We ran r2SCAN meta-GGA on PuAgZnAs2 (P3m1) and found that its Pu atomic magnetic moment μ(Pu) is 4.87 μ_B.

When La6AuN (R-3) is calculated with r2SCAN meta-GGA, the La atomic magnetic moment μ(La) is 0.08 μ_B.

When CuZn4(TeO3)4Cl2 (P-1) is calculated with r2SCAN+U, the Cu atomic magnetic moment μ(Cu) is 0.70 μ_B.

When Fe7Al (Fm-3m) is calculated with r2SCAN meta-GGA, the Al atomic magnetic moment μ(Al) is -0.15 μ_B.

We ran r2SCAN meta-GGA on Fe2Co3Ni (Cmmm) and found that its Fe atomic magnetic moment μ(Fe) is 3.00 μ_B and its Ni atomic magnetic moment μ(Ni) is 0.80 μ_B.

When CaPa(PO4)2 (P-1) is calculated with r2SCAN meta-GGA, the Pa atomic magnetic moment μ(Pa) is 0.83 μ_B.

When RbTl2TiBr6 (P-1) is calculated with r2SCAN+U+rVV10, the Ti atomic magnetic moment μ(Ti) is 0.88 μ_B.

We ran r2SCAN+U on Ba2CrNpO6 (Fm-3m) and found that its Cr atomic magnetic moment μ(Cr) is 2.45 μ_B and its Np atomic magnetic moment μ(Np) is -1.78 μ_B.